Simulation summary

r²SCAN+rVV10 run on polar o-phase (Pca21) ZrO2 (011) film with 8 layers of metal ions and vacuum on both sides, polar axis c, bare (remark: not checked against measurements; it may have no barrier to the lower form; only metastable; the k-mesh can miss a band edge) finished: ionization potential E_vac − E_VBM at the positively polarized surface = 4.74 eV, ionization potential of the negatively polarized surface = 6.45 eV, χ (P⁺ surface) = 1.87 eV, E_ea (negatively polarised face) = 3.58 eV, computed electronic band gap (counting any surface states) = 2.87 eV
harmonic transition-state theory on rev-vdW-DF2 run on surface reaction CH3CH2OH* → CH3CH2O* + H* over Ir(111) at a Me-amd coverage of 2.5 per nm², 1.61 nm² cell, Me-amd: N,N'-dimethylacetamidinate (remark: this method missed its lab check on clean surfaces' barriers) finished: log10 k_f(200 °C) in s⁻¹ = 6.9, log10 k_f(300 °C) in s⁻¹ = 7.8, log10 k_f(400 °C) in s⁻¹ = 8.5, log10 of the reverse reaction rate per site in s⁻¹ at unit coverages and 300 °C = 8.7
r²SCAN-D4/SMD//B3LYP-D4 run on Ge-O bond breaking by F⁻(aq) in GeO2 modeled as a Ge(OH)3-OGe(OH)3 cluster, 1 further explicit water, etchant at 1 mol/L, associative path (remark: this method missed its lab check; with so few waters the separated reactants lie too high, so the etchant seems too reactive) finished: Gibbs free energy of the reactant complex relative to the separated reactants at 25 °C = -46.3 kJ mol⁻¹, free energy of the Ge–F bond-forming transition state TS1 relative to the isolated reactants at 25 °C = -35.0 kJ mol⁻¹, Gibbs free energy of the intermediate (adduct) relative to the separated reactants at 25 °C = -54.7 kJ mol⁻¹, Gibbs free energy of TS2 (Ge–O bond cleavage) relative to the separated reactants at 25 °C = 1.3 kJ mol⁻¹, ΔG_PC relative to isolated reactants (T = 25 °C) = -48.1 kJ mol⁻¹
HSE06 on r²SCAN geometries run on amorphous InGaZnO_x (In/Ga/Zn molar ratio 10/1/1), O atom (bonded to 3 In and 1 Zn; 3.02 Å from the defect) at an O vacancy holding two H (charge 0; as two H on metals; the missing O was bonded to 2 Ga and 1 Zn; nearest metals Ga at 1.6 Å, Ga at 2.1 Å, Zn at 2.1 Å, Ga at 3.2 Å and In at 3.5 Å) (remark: such values missed their lab check; a learned potential made the glass; includes a lasting rearrangement of the glass) finished: ¹⁷O NMR quadrupolar coupling parameter C_Q = 2.95 MHz
LAK ΔSCF on r²SCAN geometries run on amorphous In-Ga oxide (In:Ga = 2:1), In atom (with a share of the trapped electrons; neighbours O at 2.09, 2.13 and 2.23 Å; nearest metal In at 2.83 Å; 3.17 Å from the defect) at interstitial H (charge -1; as a hydroxyl; nearest metals In at 2.8 Å, In at 2.9 Å, Ga at 2.9 Å, In at 3.0 Å and In at 3.1 Å) (remark: not checked against measurements; a learned potential made the glass; metals trap two of the electrons, and in HSE06 such forms are almost never as stable as charge +1; includes a lasting rearrangement of the glass; without the cell's charged background, about 0.2 eV higher per unit of positive charge) finished: In 3d core-level shift (CLS) from the mean In binding energy in the pristine film = -0.49 eV
PBEsol run on (101)-oriented alpha-cristobalite SiO2 with 4.9 Q3 Si-OH surface sites per nm², band of the O-H stretch of OH bonded to Hf (the higher in wavenumber of 2 such; one mode per cell) at the reacting site after the step Hf-O-H* + SiMe3(NMe2) → Hf-O-SiMe3* + HNMe2 (earlier: HfCl4 binds at O-H and loses Cl as HCl, then H2O replaces the grafted group's Cl with OH, releasing HCl (three times)), 1.6 nm² cell (remark: not checked against measurements; another conformer than in r2SCAN+rVV10; a dipole slope is far from the other methods'; the product may have lower forms; rough, from few k-points) finished: I_IR per cell (in-plane, x + y) = 140 km/mol
r2SCAN run on a regular As-As bond with added H near the interface of Al2O3 on As-terminated GaAs(001), 1.0 Å into the GaAs from interface 1, the upper As-terminated (001) face of GaAs against Al2O3 (remark: one site in one model; not checked against measurements) finished: binding energy E_b referenced to an isolated H atom, positive for a bound state, with the defect charge unchanged at 0 = 1.72 eV, binding energy E_b referenced to an isolated H atom, positive for a bound state, with the defect charge unchanged at -1 = 2.90 eV, binding energy relative to an isolated H atom with the Fermi level at midgap of GaAs (positive = bound) = 2.11 eV, binding energy with respect to free atomic hydrogen for a Fermi level at the GaAs conduction-band edge (positive means favourable) = 2.54 eV
r2SCAN run on amorphous InGaZnO_x (In/Ga/Zn molar ratio 2/3/1), Ga atom (bonded to 5 O; 3.92 Å from the defect) at interstitial H (charge +1; as a hydroxyl; nearest metals Ga at 2.4 Å, Ga at 2.5 Å, Ga at 2.6 Å, In at 2.8 Å and Zn at 2.8 Å) (remark: such values missed their lab check; a learned potential made the glass) finished: C_Q(⁷¹Ga) = -23.0 MHz, η (EFG) = 0.50